{"formula": "orthorhombic ordered Ta₀.₇₅Nb₀.₂₅Pt₂", "sg": "Immm, no. 71", "xc": "PET-OMat-S (machine-learned potential)", "arithmetic mean of the Voigt and Reuss shear moduli [GPa]": 71.28, "Hill Young's modulus E_H [GPa]": 194.3, "highest Gamma-point phonon wavenumber of the calculated cell [1/cm]": 191.4, "Hill-averaged Poisson ratio": 0.363, "longitudinal sound velocity v_l (polycrystalline) [km s⁻¹]": 4.233, "transverse wave speed c_T in a polycrystalline solid [km s⁻¹]": 1.965}
{"formula": "tetragonal Co₂NdB₂", "sg": "I4/mmm, no. 139", "xc": "PBEsol+U", "DOS near E_F (about ±0.2 eV) [states/eV per atom]": 0.401, "spin polarization around the Fermi energy [%]": 3.28, "largest atomic spin magnetic moment [Bohr magnetons]": 2.873}
{"formula": "marrite (PbAgAsS₃)", "case": "(001) facet, 3.6 Å thick film", "xc": "DFT-PBEsol", "conduction band minimum below the vacuum level [eV]": 3.71}
{"formula": "CaCu5-type Fe₅Y", "case": "La on the Y site, 1/6 substitution", "xc": "DFT-PBEsol", "DOS near E_F (about ±0.4 eV) [states/eV per atom]": 1.023, "spin polarization around the Fermi energy [%]": -2.66, "total magnetic moment per cell [Bohr magnetons]": 53.99, "largest atomic spin magnetic moment [Bohr magnetons]": 2.054}
{"formula": "cubic ZnCuHfMg", "sg": "F-43m, no. 216", "xc": "DFT-PBEsol", "DOS near E_F (about ±0.2 eV) [states/eV per atom]": 0.399, "average v_F [10⁵ m/s]": 6.274, "arithmetic mean of the Voigt and Reuss shear moduli [GPa]": 54.95, "Hill Young's modulus E_H [GPa]": 140.5, "C11 [GPa]": 149.5, "C12 [GPa]": 84.03}
{"formula": "ZnInAsTe", "sg": "R3m", "case": "(11-20) surface, 10.7 Å film", "xc": "optB86b-vdW", "conduction band minimum below the vacuum level [eV]": 4.41}
{"formula": "Cd2HgS3", "sg": "P3m1", "case": "(11-20) surface, 4.1 Å film", "xc": "DFT-r2SCAN", "IP [eV]": 6.03}
{"formula": "Hf4ZnAlN2", "sg": "P-6m2", "xc": "DFT-r2SCAN", "DOS near E_F (about ±0.4 eV) [states/eV per atom]": 0.294}
{"formula": "alpha-PbO2-type SnO₂", "sg": "Pbcn, no. 60", "case": "Cu on the Sn site, 1/16 substitution", "xc": "DFT (LDA)", "computed energy of the lowest unoccupied state relative to the highest occupied state [eV]": 0.036}
{"formula": "tetragonal PdCs₂H₂", "sg": "I4/mmm, no. 139", "xc": "MACE-MPA-0 (machine-learned potential)", "arithmetic mean of the Voigt and Reuss shear moduli [GPa]": 3.76, "Hill Young's modulus E_H [GPa]": 10.43, "C11 [GPa]": 25.92, "C12 [GPa]": 12.59, "C13 [GPa]": 4.65, "C33 [GPa]": 43.09}
{"formula": "cubic AlRhRuTi", "sg": "F-43m, no. 216", "case": "(110) facet, 8.5 Å thick film", "xc": "DFT-HSE06", "workfunction [eV]": 4.33}
{"formula": "Y3Ru2Ni", "sg": "P4/mmm", "xc": "DFT-r2SCAN", "length of lattice vector a [angstrom]": 3.404, "c-axis length [angstrom]": 10.05, "density [g cm⁻³]": 7.523, "mean distance to the closest neighbouring atom [angstrom]": 2.914, "average distance from Y to its 8 nearest neighbors [angstrom]": 2.933}